Calculated properties

Calculations on Ba2InNbO6 in Fm-3m, #225 with DFT (r2SCAN) yield a r2SCAN phonon thermal conductivity in the a direction at 300 K from Boltzmann transport theory of 5.61 W m⁻¹ K⁻¹, a r2SCAN lattice thermal conductivity κL in the b direction at 300 K from the phonon Boltzmann equation of 5.61 W m⁻¹ K⁻¹, a r2SCAN BTE lattice thermal conductivity along c at 300 K of 5.61 W m⁻¹ K⁻¹, a phonon MFP at 50% of cumulative κL at 300 K from the Boltzmann transport equation with r2SCAN of 9.0 nm, a κL (avg., isotopically pure, 300 K, r2SCAN-BTE) of 5.62 W m⁻¹ K⁻¹ and a 4ph scattering rate Γ_4ph normalised by the total rate for heat-carrying modes at 300 K (BTE with r2SCAN force constants) of 13.9 %.

Calculations on Sc2OsPt(111) surface in Fm-3m, #225 with r2SCAN+rVV10 yield a workfunction of 3.77 eV.

Calculations on LiCdPO4 in Pna21, #33 with DFT (r2SCAN) yield a bulk modulus K of 78 GPa.

Calculations on La2Ni3Rh in R-3m with Meep, on r2SCAN yield a dense L/S contrast of the mask of 92.3 % and a mask-induced best-focus difference between two pitches of 14.8 nm.

With r2SCANh, we obtain for Sr2Nb2O7 in Cmcm, #63 an ε∞ of 4.27, a frequency of the lowest-lying optic mode at the zone centre of -60 cm-1 and a top of the phonon spectrum at Γ with the LO–TO correction applied of 876 cm-1.

With r2SCAN+rVV10, we obtain for the (10-1) surface of La10C4I15 in P-1 a surface formation energy of 0.27 J/m2.

With r2SCAN, for the best-conducting or the mean polarisation, we obtain for ZnGa5O8 in F-43m, #216 a photon energy at which the interband ε2 reaches 1 for the best-conducting or the mean polarization of 0.92 eV and a lowest plasmon energy (best-conducting or mean polarization) of 1.90 eV.

With r2SCAN+U, we obtain for K2MnV2O7 in P-421m, #113 a ρ_calc of 2.81 g/cm³ and an energy relative to the most stable decomposition products of -13 meV atom⁻¹.

Calculations on Ti8GeSi7 in P-1 with DFT (r2SCAN) yield a r²SCAN fraction of the positive part of CTE(300 K) compensated by modes with γi < 0 of 0.00 % and an orientationally averaged coefficient of linear thermal expansion αL at 300 K from fully quasiharmonic r²SCAN calculations of 8.5 ppm/°C.

Calculations on CaCdF4 in I41/amd, #141 with r2SCAN+rVV10 yield an ε(0) of 7.3.

Calculations on Zr2NiGa3 in Cm, #8 with DFT (r2SCAN) yield a clean-limit λL (r2SCAN, SOC-corrected where applicable) of 70 nm, a coherence length ξ of the defect-free superconductor from r2SCAN, with any correction for spin-orbit interaction of 3084 nm, an electron–phonon coupling constant times mean square phonon energy (r2SCAN, including any spin–orbit correction) of 114 meV², a logarithmic moment ω_log of the Eliashberg spectral function at the r2SCAN level, after any spin-orbit correction of 15.7 meV and a depairing critical current density in the clean limit of 0.67 MA/cm².

With an independent-particle absorption spectrum (r2SCAN, shifted to HSE06's gap), we obtain for monoclinic Y2MoO6 a theoretical offset of the absorption edge above Eg of 0.58 eV, a double refraction for 589 nm light of 0.107 and an index of refraction n for 589 nm light of 2.16.

Calculations on Cu2MnSn(100) surface in Fm-3m, #225 with DFT (r2SCAN) yield a surface formation energy of 0.92 J/m2.

Calculations on Sc2Mg2Co(001) surface in I4/mmm, #139 with r2SCAN+rVV10 yield a surface formation energy of 0.93 J/m2.

Calculations on Ag3O in P-31m with DFT (r2SCAN) yield a bulk modulus K of 113 GPa.

Calculations on MgCdSeS in Pna21, #33 with DFT (r2SCAN) yield a net magnetic moment μ of 0.00 Bohr magnetons per atom.

With r2SCAN, static, by perturbation theory, we obtain for ZnCN2 in I-4m2, #119 a largest zero-frequency second-harmonic coefficient d for co-polarized fields of 1.50 pm/V and a powder average of the second-order non-linear coefficient d at zero frequency of 1.095 pm/V.

Calculations on Cu2ZnSiSeS3 in P1, #1 with r2SCAN+rVV10 yield a net magnetic moment μ of 0.00 Bohr magnetons per atom.

With r2SCAN+U, we obtain for MgGaCrO4 in P4122, #91 a ΔHf of -2.56 eV atom⁻¹.

Calculations on ZrGeTe4 in Cmc21, #36 with evGW0 from r2SCAN yield a minimum vertical QP gap in eigenvalue-only self-consistent GW with fixed W (evGW0) of 0.96 eV.

Calculations on MgBeSn2P4 in I-4 with r2SCANh yield a theoretical minimum direct band gap of 2.06 eV, a bandgap calculated with spin–orbit coupling (SOC) of 1.95 eV, a ρ_calc of 3.69 g/cm³ and an energy relative to the most stable decomposition products of 31 meV atom⁻¹.

In the lab, Y2O3 (Ia-3) shows a refractive index of 1.92 (average index). Calculations on cubic Y2O3 in Ia-3, #206 with r2SCANh, of the electrons alone, at long wavelengths yield a Δn of 0.000 and a refraction index of 1.895.

Calculations on ThAl3(10-11) surface in P63/mmc, #194 with DFT (r2SCAN) yield a workfunction of 3.97 eV.

With DFT-PBEsol, we obtain for alpha-Co3Sn2 a G of 79 GPa and an E-modulus of 205 GPa.